crystal & symmetry & functional & K$_{0}$ [GPa] \\
\hline
NbSe3 & P21/m & OFR2, Reuss's bound, as under hydrostatic pressure & 31 \\